Si on Hf's site near the interface of monoclinic HfO2(001) on amorphous SiO2, in monoclinic HfO2, 3.9 Å from interface 1, at a 7-O coordinated site
functional: HSE06 hybrid DFT
remark: one site in one model
M_tot (spin) for charge state 0: 0.00 μB
d(Si–O), shortest bond of the Si atom, q = 0: 1.608 Å
q_IAO(Si), charge state 0: 1.71 e

substitutional Si on the C site near the SiO2/4H-SiC(1-100) interface, 4-fold Si-coordinated site in 4H-SiC, 0.7 Å away from interface 1
functional: HSE06 hybrid DFT
remark: one site in one model
M_tot (spin) for charge state +1: 1 μB
d(Si–O), shortest bond of the Si atom, q = +1: 1.640 Å
q_IAO(Si), charge state +1: 0.70 e
largest atomic Hirshfeld spin population, on Si, charge state +1: 0.25 μB

a Si vacancy with added 3 H near the interface of HfO2/SiO2 on Si(001), 3.0 Å into the Si from interface 1, the upper (001) face of Si against SiO2
functional: HSE06 hybrid DFT
remark: one site in one model
M_tot (spin) for charge state +1: 0.00 μB